| crystal | symmetry | functional | result |
|---|---|---|---|
| Cu2MgO4 | I41/amd | DFT-r2SCAN | bulk over shear modulus 2.81; longitudinal sound speed 5.17 km/s; transverse sound speed 2.54 km/s; mean sound speed 2.85 km/s; Debye temperature 379 K; minimum lattice thermal conductivity 1.1 W/(m K) |
| CsSnH | #11 | DFT-r2SCAN | r2SCAN gap without the coupling 0.80 eV |